First-principles data

DFT (LDA) gives Ga4B3P7 in R3m an electron band mass of 0.31 m_e.
DFT-PBEsol gives RbBaSbCl₆ in P312 (remark: without LO-TO splitting) a maximum zone-center phonon frequency (no LO-TO splitting) of 239 cm^-1.
PBEsol+SOC gives Ti₄S₃O₃ in C2 a net spin moment of 0.06 μB per atom.
DFT (LDA) gives Ba₂Sr₂Ti₂Se₅S₃ in P1 (remark: doubtful: it includes the strain energy of another functional's geometry) a mixing enthalpy with respect to P21/m BaSrTiS₄ and P21/m BaSrTiSe₄ of 0.383 meV per atom.
DFT-r2SCAN gives Ba₃Sr₄O₇ in Immm (-1.2% uniaxial strain along [001]) a V/N of 18.9 Å^3/atom.
r²SCAN+rVV10 predicts that LaCoAgSi₂ in F222 has a N(E) within ~0.4 eV of EF of 0.342 states/eV per atom, a degree of spin polarisation around EF of -9.24 %, a maximum spin magnetic moment on a single atom of 1.679 μB and a mixing enthalpy with respect to I4/mmm LaAg₂Si₂ and I4/mmm LaCo₂Si₂ of 90.07 meV per atom.
HSE12s gives Mn₂CoZn in P4mm (at 2.5 GPa) a theoretical band gap of 0.00 eV.
WC predicts that Pd₄Al₃In₅ in P4̄3m has a N(E) within ~0.4 eV of EF of 0.397 states/eV per atom.
PET-MAD-S 1.6 (machine-learned potential) gives Sr₂Ca₄TeS₅ in C2 a K0 of 53 GPa.
PET-OMAD-S (machine-learned potential) predicts that NaGaGeSe2S2 in C2 has a V/N of 25.6 Å^3/atom.
PET-OMat-S (machine-learned potential) predicts that Ti₃TaRu₄ in P4/mmm has a VRH shear modulus G of 96.45 GPa, a Hill Young's modulus EH of 251.7 GPa, an elastic modulus C11 of 361.0 GPa, an elastic modulus C12 of 126.8 GPa, an elastic modulus C13 of 149.6 GPa and an elastic modulus C33 of 361.9 GPa.
GW (G0W0@r²SCAN) predicts that MgHgS₂ in P3m1 has a theoretical band gap of 1.82 eV.